Computed values

PBE+D3(BJ) run on WMoS4 in Pmma, sheet, 1 layer finished: cleavage energy Ecl = 0.5 J/m²
PBEsol run on CoAg in P-6m2, (11-20) surface, 8.0 Å film finished: surface energy = 1.2 J/m²
LDA run on TiVS2 in Pmc21, (010) surface, 11.6 Å film finished: work function φ = 2.4 eV
PET-OMAD-S+D3(BJ) (machine-learned potential) run on Bi2S3 in R-3m, sheet, 1 layer finished: cleavage energy Ecl = 0.6 J/m²